r²SCAN on r²SCAN+rVV10 geometries gives a C atom (bonded to H, 2 C and Zr; one of 5 alike) of intact adsorbed ZrCp(NMe2)3 on clean Cu(111) surface (coverage 0.67 per nm²) a net Bader charge of the carbon atom in the ground state of -0.08 e and a highest minus lowest initial-state C 1s core-level shift (CLS) among like atoms of 0.07 eV. TASK on r²SCAN+rVV10 geometries gives 2H-WSe<sub>2</sub>:Te (P63/mmc, [Te] = 3.2×10²⁰ cm⁻³, 1% of Se sites) (bulk layered crystal, periodic array of neutral dopants, at the undoped r2SCAN+rVV10 lattice, no spin-orbit coupling) (remark: not checked against measurements) a free carriers per dopant in the host bands of 0.00. harmonic transition-state theory on RPBE//rev-vdW-DF2 predicts that the reaction CoCp2* → Co(cyclo[CCHCHCHCH])(Cp)* + H* on Co/Si-terminated CoSi(100) precovered with 10.2 H per nm² (1.56 nm² cell) (remark: any barrier to entering the layer is left out; may be too fast, as any rise to the separated fragments isn't counted) has a log₁₀ of the reaction probability per gas-surface collision at 300 °C, without blocking by the layer of -11.7. rev-vdW-DF2 gives an ordered monolayer of the silanetriol C6H7F9O3Si (O-H* + R-Si(OH)3 → O-Si(OH)2R* + H2O, R = 1H,1H,2H,2H-perfluorohexyl) on 4H-SiC(0001):OH, with a 1:1 ratio of OH to top-layer Si atoms (3.49 molecules per nm², 2 per cell) (remark: on the hexagonally stacked one of this polytype's two terraces; the silanes aren't cross-linked) a number of gauche dihedrals in the tail chains of 0 per cell, a mean molecule–substrate bond count of 1 per molecule and an average Si–O bond length (molecule–surface) of 1.64 Å. rev-vdW-DF2 predicts that the band of the scissor of CH2 bonded to C and N (mixed with the antisymmetric deformation of CH3 bonded to C; 3 modes per cell) at the reacting site after the step Si-H* + Hf(NEt2)4 → Si-Hf(NEt2)3* + HNEt2 on Si(100)-(2×1) with the dangling bond of each dimer atom saturated by H (1.2 nm² cell) (remark: the product may have lower forms) has an intensity-weighted band center in the harmonic approximation of 1452 cm⁻¹. DFT-r2SCAN predicts that near-interface H interstitial in HfSiO<sub>4</sub>/Si(001) (3.7 Å into the Si from interface 1, the upper (001) face of Si against HfSiO4, bonded to 2 Si at charge +1, bonded to 1 Si at charge -1) (remark: one site in one model; its depth differs with its charge; the same calculation in HSE06 missed its lab check) has a U_eff (q = 0) of -0.55 eV. DFT-r2SCAN gives diffusion of the interstitial F along the Σ11 (113)[1-10] symmetric tilt grain boundary in fluorite NiSi2 (remark: not checked against measurements; some host atoms leave their sites in the lowest form) a defect segregation energy, E<sub>seg</sub>, from the NiSi<sub>2</sub> bulk to the boundary (negative for attraction) of -2.49 eV. HSE06 ΔSCF on r²SCAN+rVV10 geometries gives a Ti atom (in Cl3Ti; bonded to 3 Cl, and to 2 O of the surface) of the adsorbed product of the step O-H* + TiCl4 → O-TiCl3* + HCl on hydroxylated rutile-phase SnO<sub>2</sub>(110) with 4.7 on-top OH and 4.7 bridging OH per square nanometre (coverage 0.78 per nm²) (remark: not checked against measurements; the product may have lower forms; less sure for a transition metal in a compound) an E<sub>B</sub>(Ti 2p3/2) − E<sub>B</sub>(Ti 2p3/2 of Ti bonded to 4 Cl in gas-phase TiCl<sub>4</sub>) of -2.07 eV.